r2SCAN+rVV10 run on TiN (100), bare, MoF6 adsorbed on a full inhibitor layer of bis(dimethylamino)dimethylsilane (bound by SiMe2(NMe2)2 → SiC4H12N* + C2H6N*; 1.1 per nm²), less one molecule per cell,, 1.78 nm² surface unit cell finished: shortest distance from the molecule's F to the surface's Ti = 2.00 Å, z(Mo, precursor) − z(top heavy atom, undisturbed layer) = -0.5 Å, net charge of the adsorbed molecule by Bader charge analysis = -1.71 e